Computed values

When La2UZrN4 (space group P2/m) is calculated with DFT-r2SCAN, the formation energy is -1.70 eV/atom. When Nb2Ni2In intermetallic (space group P4_2/mnm) is calculated with DFT-r2SCAN, the formation energy is -0.26 eV/atom. When AlSb2Se2Cl4 (space group P-1) is calculated with r²SCAN+rVV10, the formation energy is -1.10 eV/atom. We ran DFT-r2SCAN on AgSn2GeSe4 (space group P2/m) and found that its formation energy is -0.29 eV/atom.